Computed values

With r²SCAN, we obtain for Ta2La3N6 (space group I4/mmm) a plasma energy ħω_p (r2SCAN) of 2.83 eV, a r2SCAN resistivity of a square wire of width 8 nm at 300 K of 49.6 uOhm cm, an electrical resistivity due to phonon scattering at 77 K, calculated with Ziman's formula and the r2SCAN functional of 5.67 uOhm cm, an electron transport lifetime τtr at 300 K (Drude model, r2SCAN) of 11.9 fs, a temperature coefficient of the phonon-limited resistivity at 300 K in r2SCAN of 0.423 % per K and an electrical resistivity anisotropy ratio (max/min) of 111.27.